DFT results

compound & case & method & remark & result \\
\hline
the aqueous conversion of [Zr(C5H7O2)2(H2O)4]²⁺ (square antiprismatic, singlet, ligand bound by 4 carbonyl O) to [Zr(C5H7O2)2(H2O)3]²⁺ (capped trigonal prismatic, singlet, ligand bound by 4 carbonyl O) & balanced by liquid water; ligand, in any protonation state: acetylacetonate & PBE0-D3(BJ)/SMD//B3LYP-D4 with no outer waters & not checked against measurements & standard Gibbs energy change at 25 °C 4.2 kJ/mol \\
SiH$_{3}$Cl* → SiH$_{3}$* + Cl* on NiSi$_{2}$(111), Si-terminated, 1.7 PF$_{3}$ nm⁻² precoverage & slab cell with a surface area of 1.15 nm² & harmonic transition-state theory on rev-vdW-DF2 & this method missed its lab check on clean surfaces' barriers; only an estimate, as no saddle converged & log10 of the forward rate constant in s⁻¹ (200 °C) 7.0; log10 of the forward rate constant in s⁻¹ (300 °C) 7.7; log10 of the forward rate constant in s⁻¹ (400 °C) 8.3 \\
bare Ir(111) substrate & ordered monolayer of the sulfonic acid C8H18O3S (R-SO3H → RSO3* + ½ H2, R = octyl), areal density 4.49 nm⁻², 2-molecule supercell & optB88-vdW on rev-vdW-DF2 geometries & not checked against measurements; a thicker slab probably binds a little more strongly & reaction energy per molecule (from the uncoated surface and the gas, negative if favourable) -1.88 eV \\
non-crystalline In-Ga oxide of metal composition In:Ga = 2:1 & Ga atom (neighbours O at 1.83, 1.90 and 1.92 Å; H at 1.59 Å; nearest metal In at 3.18 Å; 1.59 Å from the defect) at an O vacancy holding two H (charge +2; as one H on metal and a hydroxyl; the missing O was bonded to 1 In and 2 Ga; nearest metals Ga at 2.0 Å, Ga at 2.1 Å, In at 2.4 Å, In at 3.0 Å and Ga at 3.7 Å) & r2SCAN & not checked against measurements; a learned potential made the glass; without the cell's charged background, about 0.2 eV higher per unit of positive charge; with the core hole its sign may differ & initial-state Ga 1s binding-energy shift (relative to its element's mean in the defect-free film) 0.41 eV; initial-state Ga 1s binding-energy shift (relative to the same atom without the defect) 0.23 eV \\